First-principles data

Q: What does DFT-r2SCAN give for the 119Sn Mössbauer effect in tetragonal SrMg$_2$SnGe in I4mm?
A: The isomer shift at Sn nuclei (CaSnO$_3$ or SnO$_2$ standard) is 1.87 mm/s, the Mössbauer quadrupole splitting of tin is -1.43 mm/s, the EFG V$_{zz}$ (Sn) is 17.2 ×10²¹ V/m² and the asymmetry parameter of the electric field gradient at Sn is 0.00.

Task: estimate the r²SCAN+rVV10 result for the 119Sn Mössbauer effect in orthorhombic BaAu$_2$SnTe$_4$ in I222.
Answer: isomer shift at Sn nuclei (CaSnO$_3$ or SnO$_2$ standard) 1.95 mm/s, Mössbauer quadrupole splitting of tin 0.10 mm/s, EFG V$_{zz}$ (Sn) 1.00 ×10²¹ V/m² and asymmetry parameter of the electric field gradient at Sn 0.99

Q: What does r²SCAN+rVV10 give for the 119Sn Mössbauer spectrum of CdSnSb2 in I-42d?
A: The isomer shift at Sn nuclei (CaSnO$_3$ or SnO$_2$ standard) is 1.97 mm/s, the Mössbauer quadrupole splitting of tin is -0.03 mm/s, the EFG V$_{zz}$ (Sn) is 0.35 ×10²¹ V/m² and the asymmetry parameter of the electric field gradient at Sn is 0.00.

Task: estimate the DFT-r2SCAN result for the 119Sn Mössbauer effect in hexagonal UCuSn in P6$_3$/mmc.
Answer: isomer shift at Sn nuclei (CaSnO$_3$ or SnO$_2$ standard) 1.71 mm/s, Mössbauer quadrupole splitting of tin 0.12 mm/s, EFG V$_{zz}$ (Sn) -1.50 ×10²¹ V/m² and asymmetry parameter of the electric field gradient at Sn 0.17

Task: estimate the DFT-r2SCAN result for the 119Sn Mössbauer effect in cubic CaSnF$_6$ in Fm-3m.
Answer: isomer shift at Sn nuclei (CaSnO$_3$ or SnO$_2$ standard) -0.40 mm/s and Mössbauer quadrupole splitting of tin 0.00 mm/s

Q: What does DFT-r2SCAN give for the 119Sn Mössbauer spectrum of Au14InSn in P4/mmm?
A: The isomer shift at Sn nuclei (CaSnO$_3$ or SnO$_2$ standard) is 2.11 mm/s.

Q: What does DFT-r2SCAN give for the 119Sn Mössbauer effect in orthorhombic Pd$_3$Sn$_2$As in Cmc2$_1$?
A: The isomer shift at Sn nuclei (CaSnO$_3$ or SnO$_2$ standard) is 2.16 mm/s, the Mössbauer quadrupole splitting of tin is 1.59 mm/s, the EFG V$_{zz}$ (Sn) is -16.8 ×10²¹ V/m² and the asymmetry parameter of the electric field gradient at Sn is 0.96.

Q: What does DFT-r2SCAN give for the 119Sn Mössbauer effect in hexagonal Mo$_4$SnGeC$_2$ in P-6m2?
A: The isomer shift at Sn nuclei (CaSnO$_3$ or SnO$_2$ standard) is 1.94 mm/s, the Mössbauer quadrupole splitting of tin is 2.26 mm/s, the EFG V$_{zz}$ (Sn) is -27.3 ×10²¹ V/m² and the asymmetry parameter of the electric field gradient at Sn is 0.00.

Q: What does DFT-r2SCAN give for the 119Sn Mössbauer effect in orthorhombic Mn$_3$Sn in Pmmn?
A: The isomer shift at Sn nuclei (CaSnO$_3$ or SnO$_2$ standard) is 1.49 mm/s, the Mössbauer quadrupole splitting of tin is 0.30 mm/s, the EFG V$_{zz}$ (Sn) is -3.63 ×10²¹ V/m² and the asymmetry parameter of the electric field gradient at Sn is 0.17.

Q: What does DFT-r2SCAN give for the 119Sn Mössbauer spectrum of PdPt6Sn in P4/mmm?
A: The isomer shift at Sn nuclei (CaSnO$_3$ or SnO$_2$ standard) is 1.10 mm/s, the Mössbauer quadrupole splitting of tin is 0.22 mm/s, the EFG V$_{zz}$ (Sn) is -2.63 ×10²¹ V/m² and the asymmetry parameter of the electric field gradient at Sn is 0.00.

Task: estimate the DFT-r2SCAN result for the 119Sn Mössbauer spectrum of Cu6Zn6Sn in Immm.
Answer: isomer shift at Sn nuclei (CaSnO$_3$ or SnO$_2$ standard) 2.44 mm/s, Mössbauer quadrupole splitting of tin -0.22 mm/s, EFG V$_{zz}$ (Sn) 2.66 ×10²¹ V/m² and asymmetry parameter of the electric field gradient at Sn 0.27

Q: What does DFT-r2SCAN give for the 119Sn Mössbauer spectrum of RhPdZnSn in F-43m?
A: The isomer shift at Sn nuclei (CaSnO$_3$ or SnO$_2$ standard) is 1.28 mm/s and the Mössbauer quadrupole splitting of tin is 0.00 mm/s.